Task: estimate the LAK on r2SCAN geometries result for an O atom (bonded to 3 In; to 3 In and 1 Ga without the defect; 2.26 Å from the defect) at an O vacancy holding one H (charge -1; as H on metal; the missing O was bonded to 3 In and 1 Ga; nearest metals Ga at 1.7 Å, In at 1.8 Å, In at 2.5 Å, Ga at 3.6 Å and Ga at 3.7 Å) in a-In-Ga-O (cation ratio In:Ga = 1:1) (remark: such values missed their lab check; a learned potential made the glass; metals trap two of the electrons, and in HSE06 such forms are almost never as stable as charge +1).
Answer: ¹⁷O quadrupole coupling constant (C_Q) 3.57 MHz

Q: What does r2SCAN with semicore states give for an O atom (bonded to 2 Ga and 1 Zn at 1.84 to 1.95 Å) in a-InGaZnO₄ obtained at a quenching rate of 270 K ps⁻¹ (non-defective cell, melt-quench realization 1) (remark: such values missed their lab check; a learned potential made the glass)?
A: The ¹⁷O quadrupole coupling constant (C_Q) is 4.20 MHz.

Task: estimate the r2SCAN with semicore states result for an O atom (bonded to 3 Ga and 1 Zn at 1.96 to 2.09 Å) in a-Ga-Zn-O (cation ratio Ga:Zn = 1:1) (non-defective cell, melt-quench realization 2) (remark: such values missed their lab check; a learned potential made the glass).
Answer: ¹⁷O quadrupole coupling constant (C_Q) 2.20 MHz

Q: What does LAK on r2SCAN geometries give for an O atom (bonded to 4 In at 2.18 to 2.29 Å) in amorphous In-Ga-Zn oxide (In:Ga:Zn = 3:1:1) (defect-free, quenched sample 1) (remark: such values missed their lab check; a learned potential made the glass; the sign means little, as η is near 1)?
A: The ¹⁷O quadrupole coupling constant (C_Q) is -2.28 MHz.

Task: estimate the r2SCAN meta-GGA result for an O atom (bonded to 1 In, 1 Ga and 1 Zn; to 1 In, 1 Ga and 2 Zn without the defect; 1.82 Å from the defect) at an O vacancy (charge +2; the missing O was bonded to 2 In and 2 Zn; nearest metals Zn at 2.2 Å, Zn at 2.4 Å, In at 2.5 Å, In at 2.7 Å and Ga at 2.9 Å) in amorphous In-Ga-Zn oxide (In:Ga:Zn = 2:1:1) (remark: such values missed their lab check; a learned potential made the glass; includes a lasting rearrangement of the glass).
Answer: ¹⁷O quadrupole coupling constant (C_Q) 4.87 MHz and electric-field-gradient (EFG) asymmetry η 0.14

Q: What does HSE06 on r2SCAN geometries give for an O atom (bonded to 2 Ga and 2 Zn; 2.45 Å from the defect) at an O vacancy (charge +2; the missing O was bonded to 4 Ga; nearest metals Ga at 1.9 Å, Ga at 2.1 Å, Ga at 2.2 Å, Ga at 2.4 Å and Ga at 3.6 Å) in a-Ga-Zn-O (cation ratio Ga:Zn = 5:1) (remark: such values missed their lab check; a learned potential made the glass)?
A: The ¹⁷O quadrupole coupling constant (C_Q) is 3.92 MHz.

Q: What does r2SCAN meta-GGA give for an O atom (bonded to 2 In and 1 Ga; 3.12 Å from the defect) at an O vacancy (charge 0; the missing O was bonded to 3 In; nearest metals In at 1.8 Å, In at 1.8 Å, In at 2.1 Å, Ga at 3.6 Å and Zn at 3.7 Å) in amorphous In-Ga-Zn oxide (In:Ga:Zn = 3:1:2) (remark: such values missed their lab check; a learned potential made the glass)?
A: The ¹⁷O quadrupole coupling constant (C_Q) is 4.71 MHz and the electric-field-gradient (EFG) asymmetry η is 0.55.

Q: What does r2SCAN meta-GGA give for an O atom (bonded to 3 In and 1 Zn at 1.97 to 2.22 Å) in a-In-Zn-O (cation ratio In:Zn = 1:1) (non-defective cell, melt-quench realization 3) (remark: such values missed their lab check; a learned potential made the glass)?
A: The ¹⁷O quadrupole coupling constant (C_Q) is -1.88 MHz and the electric-field-gradient (EFG) asymmetry η is 0.53.

Task: estimate the HSE06 on r2SCAN geometries result for an O atom (bonded to 3 In and 1 Zn; 2.68 Å from the defect) at an O vacancy (charge 0; the missing O was bonded to 1 In and 2 Zn; nearest metals In at 1.2 Å, Zn at 2.3 Å, Zn at 2.4 Å, In at 3.0 Å and Zn at 3.1 Å) in amorphous 2:1:3 indium-gallium-zinc oxide (remark: such values missed their lab check; a learned potential made the glass; includes a lasting rearrangement of the glass).
Answer: ¹⁷O quadrupole coupling constant (C_Q) 3.23 MHz

Q: What does LAK on r2SCAN geometries give for an O atom (bonded to 4 Zn; 3.66 Å from the defect) at interstitial H (charge -1; as a hydroxyl; nearest metals Zn at 2.3 Å, Zn at 2.4 Å, Zn at 2.5 Å, Zn at 2.7 Å and Zn at 2.9 Å) in a-In-Zn-O (cation ratio In:Zn = 1:3) (remark: such values missed their lab check; a learned potential made the glass; it may ionize in a larger cell; metals trap two of the electrons, and in HSE06 such forms are almost never as stable as charge +1; includes a lasting rearrangement of the glass; the sign means little, as η is near 1)?
A: The ¹⁷O quadrupole coupling constant (C_Q) is -3.10 MHz.

Q: What does HSE06 on r2SCAN geometries give for an O atom (bonded to 3 In; 3.66 Å from the defect) at interstitial H (charge -1; as a hydroxyl; nearest metals In at 2.5 Å, In at 2.6 Å, In at 2.8 Å, In at 2.8 Å and Zn at 3.4 Å) in amorphous 10:1:1 indium-gallium-zinc oxide (remark: such values missed their lab check; a learned potential made the glass; it may ionize in a larger cell; metals trap two of the electrons, and in HSE06 such forms are almost never as stable as charge +1)?
A: The ¹⁷O quadrupole coupling constant (C_Q) is 5.02 MHz.

Q: What does r2SCAN meta-GGA give for an O atom (bonded to 1 In, 1 Ga and 2 Zn at 1.88 to 2.22 Å) in amorphous In-Ga-Zn oxide (In:Ga:Zn = 4:1:1) (defect-free, quenched sample 4) (remark: such values missed their lab check; a learned potential made the glass)?
A: The ¹⁷O quadrupole coupling constant (C_Q) is -3.35 MHz and the electric-field-gradient (EFG) asymmetry η is 0.78.

Task: estimate the r2SCAN meta-GGA result for an O atom (bonded to 1 In and 3 Zn; 3.05 Å from the defect) at an O vacancy holding one H (charge -1; as H on metal; the missing O was bonded to 4 Zn; nearest metals Zn at 1.9 Å, Zn at 2.1 Å, Zn at 2.1 Å, Zn at 2.8 Å and Zn at 3.0 Å) in amorphous 1:1:4 indium-gallium-zinc oxide (remark: such values missed their lab check; a learned potential made the glass; it may ionize in a larger cell; metals trap two of the electrons, and in HSE06 such forms are almost never as stable as charge +1; the sign means little, as η is near 1).
Answer: ¹⁷O quadrupole coupling constant (C_Q) -3.66 MHz and electric-field-gradient (EFG) asymmetry η 0.93

Q: What does LAK on r2SCAN geometries give for an O atom (bonded to 3 Zn; 3.59 Å from the defect) at interstitial H (charge -1; as a hydroxyl; nearest metals Zn at 2.4 Å, Zn at 2.4 Å, Zn at 2.6 Å, Zn at 2.6 Å and Zn at 3.3 Å) in a-Ga-Zn-O (cation ratio Ga:Zn = 1:5) (remark: such values missed their lab check; a learned potential made the glass; it may ionize in a larger cell; metals trap two of the electrons, and in HSE06 such forms are almost never as stable as charge +1; includes a lasting rearrangement of the glass)?
A: The ¹⁷O quadrupole coupling constant (C_Q) is 2.85 MHz.

Task: estimate the HSE06 on r2SCAN geometries result for an O atom (bonded to 2 In and 1 Ga at 1.86 to 2.05 Å) in amorphous 2:1:2 indium-gallium-zinc oxide (non-defective cell, melt-quench realization 1) (remark: such values missed their lab check; a learned potential made the glass).
Answer: ¹⁷O quadrupole coupling constant (C_Q) 5.60 MHz

Q: What does r2SCAN meta-GGA give for an O atom (bonded to 3 In and 1 Zn; 3.33 Å from the defect) at interstitial H (charge -1; as H on metal; nearest metals Zn at 1.7 Å, Zn at 1.7 Å, Ga at 2.5 Å, Zn at 3.0 Å and Ga at 3.2 Å) in amorphous 1:1:2 indium-gallium-zinc oxide (remark: such values missed their lab check; a learned potential made the glass; usually not the lowest form at this charge)?
A: The ¹⁷O quadrupole coupling constant (C_Q) is -2.61 MHz and the electric-field-gradient (EFG) asymmetry η is 0.75.

Q: What does HSE06 on r2SCAN geometries give for an O atom (bonded to 1 In and 3 Zn at 1.96 to 2.13 Å) (the lower in coupling of 2 such) in a-In-Zn-O (cation ratio In:Zn = 1:5) (non-defective cell, melt-quench realization 2) (remark: such values missed their lab check; a learned potential made the glass)?
A: The ¹⁷O quadrupole coupling constant (C_Q) is -2.73 MHz.

Task: estimate the HSE06 on r2SCAN geometries result for an O atom (bonded to 4 In; 2.67 Å from the defect) at an O vacancy holding two H (charge +2; as one H on metal and a hydroxyl; the missing O was bonded to 3 In; nearest metals In at 2.0 Å, In at 2.3 Å, In at 2.6 Å, In at 2.9 Å and In at 3.3 Å) in amorphous 5:1:6 indium-gallium-zinc oxide (remark: such values missed their lab check; a learned potential made the glass).
Answer: ¹⁷O quadrupole coupling constant (C_Q) 2.82 MHz

Q: What does LAK on r2SCAN geometries give for an O atom (bonded to 3 In; 3.58 Å from the defect) at an O vacancy holding one H (charge -1; as H on metal; the missing O was bonded to 3 In and 1 Ga; nearest metals Ga at 1.6 Å, In at 2.3 Å, In at 2.6 Å, In at 3.0 Å and In at 3.6 Å) in amorphous In-Ga oxide (In:Ga = 3:1) (remark: such values missed their lab check; a learned potential made the glass; it may ionize in a larger cell; metals trap two of the electrons, and in HSE06 such forms are almost never as stable as charge +1; the sign means little, as η is near 1)?
A: The ¹⁷O quadrupole coupling constant (C_Q) is -3.93 MHz.

Task: estimate the LAK on r2SCAN geometries result for an O atom (bonded to 2 Ga and 1 Zn; 2.88 Å from the defect) at an O vacancy holding one H (charge -1; as H on metal; the missing O was bonded to 3 In and 1 Ga; nearest metals Ga at 2.0 Å, In at 2.3 Å, In at 2.3 Å, In at 2.8 Å and Zn at 3.5 Å) in amorphous 3:2:1 indium-gallium-zinc oxide (remark: such values missed their lab check; a learned potential made the glass; it may ionize in a larger cell; metals trap two of the electrons, and in HSE06 such forms are almost never as stable as charge +1; includes a lasting rearrangement of the glass; the sign means little, as η is near 1).
Answer: ¹⁷O quadrupole coupling constant (C_Q) 3.25 MHz

Q: What does r2SCAN with semicore states give for an O atom (bonded to 4 In at 2.05 to 2.29 Å) in glassy In₂O₃ (non-defective cell, melt-quench realization 3) (remark: such values missed their lab check; a learned potential made the glass)?
A: The ¹⁷O quadrupole coupling constant (C_Q) is -1.88 MHz.

Q: What does r2SCAN meta-GGA give for an O atom (bonded to 3 Zn at 1.89 to 1.94 Å) in amorphous 1:2:1 indium-gallium-zinc oxide (non-defective cell, melt-quench realization 3) (remark: such values missed their lab check; a learned potential made the glass)?
A: The ¹⁷O quadrupole coupling constant (C_Q) is 3.33 MHz and the electric-field-gradient (EFG) asymmetry η is 0.43.

Task: estimate the LAK on r2SCAN geometries result for an O atom (bonded to 2 Ga and 1 Zn; 2.70 Å from the defect) at an O vacancy holding two H (charge +2; as one H on metal and a hydroxyl; the missing O was bonded to 1 In and 2 Ga; nearest metals Ga at 2.0 Å, In at 2.0 Å, Ga at 2.5 Å, Zn at 3.5 Å and Ga at 3.5 Å) in amorphous 2:3:1 indium-gallium-zinc oxide (remark: such values missed their lab check; a learned potential made the glass).
Answer: ¹⁷O quadrupole coupling constant (C_Q) 4.47 MHz

Task: estimate the HSE06 on r2SCAN geometries result for an O atom (bonded to 1 In and 3 Zn; 3.55 Å from the defect) at interstitial H (charge +1; as a hydroxyl; nearest metals Zn at 2.4 Å, In at 2.7 Å, In at 2.7 Å, Zn at 2.8 Å and In at 2.9 Å) in amorphous In-Zn oxide (In:Zn = 2:1) (remark: such values missed their lab check; a learned potential made the glass; includes a lasting rearrangement of the glass).
Answer: ¹⁷O quadrupole coupling constant (C_Q) 2.06 MHz

Q: What does LAK on r2SCAN geometries give for an O atom (bonded to 3 In; 3.55 Å from the defect) at an O vacancy (charge 0; the missing O was bonded to 3 In and 1 Zn; nearest metals In at 1.7 Å, In at 1.9 Å, Zn at 2.2 Å, In at 2.7 Å and In at 3.5 Å) in amorphous 5:1:3 indium-gallium-zinc oxide (remark: such values missed their lab check; a learned potential made the glass)?
A: The ¹⁷O quadrupole coupling constant (C_Q) is 3.85 MHz.

Q: What does HSE06 on r2SCAN geometries give for an O atom (neighbours Zn at 1.96 Å (which has 4 O), In at 2.07 Å (4 O), In at 2.12 Å (6 O), Zn at 2.49 Å (4 O); 2.58 Å from the defect) at interstitial H (charge -1; as H on metal; nearest metals Zn at 1.7 Å, Zn at 1.8 Å, In at 2.1 Å, Zn at 3.1 Å and Zn at 3.7 Å) in a-In-Zn-O (cation ratio In:Zn = 1:2) (remark: such values missed their lab check; a learned potential made the glass; usually not the lowest form at this charge)?
A: The ¹⁷O quadrupole coupling constant (C_Q) is 5.13 MHz and the electric-field-gradient (EFG) asymmetry η is 0.13.

Q: What does r2SCAN meta-GGA give for an O atom (bonded to 1 Ga and 2 Zn; 3.32 Å from the defect) at an O vacancy (charge +2; the missing O was bonded to 4 Zn; nearest metals Zn at 2.2 Å, Zn at 2.6 Å, Zn at 3.0 Å, Ga at 3.1 Å and Zn at 3.2 Å) in a-Ga-Zn-O (cation ratio Ga:Zn = 1:2) (remark: such values missed their lab check; a learned potential made the glass)?
A: The ¹⁷O quadrupole coupling constant (C_Q) is 4.28 MHz and the electric-field-gradient (EFG) asymmetry η is 0.24.

Q: What does HSE06 on r2SCAN geometries give for an O atom (neighbours Ga at 1.80 Å (which has 4 O), Ga at 1.88 Å (4 O), In at 2.13 Å (5 O); 1.42 Å from the defect) at an O vacancy (charge +2; the missing O was bonded to 1 In and 2 Ga; nearest metals Ga at 1.7 Å, Ga at 1.9 Å, In at 2.2 Å, In at 3.2 Å and Ga at 3.5 Å) in amorphous In-Ga oxide (In:Ga = 1:2) (remark: such values missed their lab check; a learned potential made the glass)?
A: The ¹⁷O quadrupole coupling constant (C_Q) is 5.96 MHz and the electric-field-gradient (EFG) asymmetry η is 0.20.